Calculated properties

amorphous HfO2 with 6.7 OH per nm², reaction GaCl3 → GaCl2* + Cl* at a full inhibitor layer of aniline (bound by aniline + OH* → C6H6N* + H2O; 4.2 per nm²), less one molecule per cell,, 1.19 nm² cell by optB88-vdW//r2SCAN+rVV10 (remark: not checked against measurements; in the adsorbed product the ligand only bridges to the surface; one patch of a glass that a learned potential made) => reaction energy (from the separated reactants to the adsorbed products) -0.80 eV
bare TiN(100), reaction RuO4 → RuO3* + O* at a full inhibitor layer of (dimethylamino)dimethyl(octyl)silane (bound by SiMe2(nOct)(NMe2) → SiC12H28N* + ½ H2; 1.1 per nm²), 1.78 nm² cell by optB88-vdW//r2SCAN+rVV10 (remark: not checked against measurements; other bonds change too) => reaction energy (from the separated reactants to the adsorbed products) -7.85 eV
α-cristobalite SiO₂(101) slab with 4.9 Si-H terminations per nm² of surface, reaction Si-H* + Hf(MeCp)2Me(OMe) → Si-OMe* + HfH(MeCp)2Me (Hf(MeCp)2Me(OMe) = methoxo(methyl)bis(methylcyclopentadienyl)hafnium), supercell area of 1.63 nm² by HSE06-D3(BJ)//r2SCAN+rVV10 (remark: not checked against measurements) => reaction energy (from the separated reactants to the adsorbed products) -0.50 eV, reaction energy (from the separated reactants to the separated products) 0.21 eV, desorption energy of the gaseous product 0.71 eV